Simulation summary

| Compound | Symmetry | Case | Theory | Remark | Result |
|---|---|---|---|---|---|
| Hf2ZrN | Cmmm, orthorhombic | - | PBEsol | - | intrinsic resistivity at 300 K 21.8 μΩ-cm |
| γ-trigermanium tetranitride | Fd-3m, cubic | +2% [001] uniaxial strain | PBEsol | - | lowest zone-centre optic mode frequency (negative when imaginary) 142.3 1/cm |
| TiNbAl | P6_3/mmc, hexagonal | - | SCAN | - | density of states within about 0.2 eV of the Fermi energy 0.426 states/eV per atom |
| stannite Cu2CdSnTe4 | - | +2.25% [100] uniaxial strain | PET-MAD-S 1.6 (machine-learned potential) | - | lowest zone-centre optic mode frequency (negative when imaginary) 44.02 1/cm |
| AlBP2 | P-4m2 | - | HSE06 | - | calculated minimum vertical band gap 1.555 eV |
| CaAu2Si2 | Fmmm, orthorhombic | - | LDA | - | density of states within about 0.4 eV of the Fermi energy 0.301 states/eV per atom |
| Ba2MnTeO6 | Fm-3m, cubic | -1.5% isotropic strain within the (001) plane | HSE06 | not the ground state | lowest zone-centre optic mode frequency (negative when imaginary) 83.45 1/cm |
| ScGaAl2N4 | R3m, rhombohedral | +0.75% isotropic strain within the (0001) plane | LAK | - | calculated band-gap energy 3.35 eV |
| PbB2S2OF2 | Cm, monoclinic | - | HSE06+BSE | - | binding energy of the first direct exciton 0.521 eV; energy of the lowest optically active exciton 3.504 eV; BSE refractive index at 589 nm 2.378 |
| BaNaN | I4mm, tetragonal | - | HSE06 | - | heat of formation 0.40 eV per atom |
| PtAg2 | I4/mmm, tetragonal | - | AM05 | doubtful: it includes the strain energy of another functional's geometry | heat of formation 0.02 eV per atom |
| rubidium bisulfide (RbHS) | Cmcm, orthorhombic | - | r²SCAN | - | average volume per atom 26.0 Å³ per atom |